Calculated properties

| Compound | Space group | System | Theory | Remark | E_f [eV] |
|---|---|---|---|---|---|
| Ga7PAs5Sb | Cm | neutral missing arsenic atom (site 2 of 5), 42-atom cell, from the pure elements | DFT (PBEsol) | doubtful | 3.17 |
| Ag3SbTe4 | C2/m | neutral missing tellurium atom (next to 5 Ag and 1 Sb), 24-atom cell, from the pure elements | DFT (PBEsol) | - | 1.07 |
| Ti9NbZn2 | P4/mmm | neutral missing titanium atom (site 2 of 4), 24-atom cell, from the pure elements | AM05 | doubtful: it includes the strain energy of another functional's geometry | 2.35 |
| AgSnF6 | P-1 | neutral F interstitial, 32-atom cell, from the pure elements | DFT (PBEsol) | - | 0.27 |
| Cs3AuO | P63/mmc | neutral missing oxygen atom, 30-atom cell, from the pure elements | SevenNet-0 (machine-learned potential) | - | 2.31 |
| Fe4Rh4Ni5 | P-1 | neutral missing iron atom, 26-atom cell, from the pure elements | HSE06 hybrid DFT | doubtful: it includes the strain energy of another functional's geometry | 2.08 |
| HfGe5N8 | R-3m | neutral missing nitrogen atom (next to 4 Ge), 28-atom cell, from the pure elements | HSE06 hybrid DFT | doubtful: it includes the strain energy of another functional's geometry | 3.04 |
| Hf4GaSnN2 | P-6m2 | neutral gallium-on-hafnium antisite (site 1 of 2), 32-atom cell, from the pure elements | r2SCAN meta-GGA | doubtful | 3.42 |
| GaAl2P3 | P3m1 | neutral missing phosphorus atom (next to 4 Al), 24-atom cell, from the pure elements | SevenNet-0+D3(BJ) (machine-learned potential) | - | 3.77 |
| CsKCdSn | Amm2 | neutral K-on-Cs antisite, 32-atom cell, from the pure elements | optPBE-vdW | doubtful: it includes the strain energy of another functional's geometry | -0.01 |
| Ac2MnNiO6 | C2/m | neutral Ni vacancy, 40-atom cell, from the pure elements | r2SCAN+rVV10 | - | 3.86 |
| ordered Hf0.5Zr0.5Ni2 | F-43m | neutral missing hafnium atom, 24-atom cell, from the pure elements | HSE06 hybrid DFT | doubtful: it includes the strain energy of another functional's geometry | 0.14 |
| NbWCr2 | P4/mmm | neutral missing tungsten atom, 32-atom cell, from the pure elements | BEEF-vdW | doubtful: it includes the strain energy of another functional's geometry | 4.60 |
| Mg2Zn4SeTe5 | P3m1 | neutral zinc-on-tellurium antisite (site 5 of 5), 36-atom cell, from the pure elements | r2SCAN meta-GGA | - | 4.06 |
| Ti3TaNb2Ru6 | P-3m1 | neutral titanium-on-niobium antisite, 36-atom cell, from the pure elements | PET-OMat-S (machine-learned potential) | - | -1.22 |
| InAl3PAs3 | P3m1 | neutral H interstitial, 48-atom cell, from the pure elements | MACE-MPA-0 (machine-learned potential) | - | 1.20 |
| BaSrAgSb | F-43m | neutral Ba vacancy, 32-atom cell, from the pure elements | r2SCAN meta-GGA | doubtful | 2.79 |
| Ca4AuAg2 | R-3m | neutral carbon at an interstitial site, 28-atom cell, from the pure elements | vdW-DF3-opt2 | doubtful: it includes the strain energy of another functional's geometry | 1.85 |
| PtAgCuAl3 | Pmm2 | neutral missing aluminum atom (site 1 of 3), 24-atom cell, from the pure elements | PET-OMAD-S (machine-learned potential) | - | 2.56 |
| Cs2AgCl | Cmcm | neutral Cs vacancy (7-fold site), 40-atom cell, from the pure elements | MACE-MPA-0 (machine-learned potential) | - | 0.86 |
| Ti6Rh7Al16 | Fm-3m | neutral rhodium-on-titanium antisite, 29-atom cell, from the pure elements | r2SCAN meta-GGA | - | -0.21 |
| La3Cu3Al | P21/m | neutral Cu vacancy (9-fold site), 28-atom cell, from the pure elements | MACE-MPA-0 (machine-learned potential) | - | 0.80 |
| BaH4O3 | Pmc21 | neutral missing hydrogen atom (site 3 of 3), 32-atom cell, from the pure elements | HSE06 hybrid DFT | - | 3.19 |
| MgCd3SeTe3 | Pmm2 | neutral missing tellurium atom (site 1 of 3), 32-atom cell, from the pure elements | HSE06 hybrid DFT | doubtful: it includes the strain energy of another functional's geometry | 2.90 |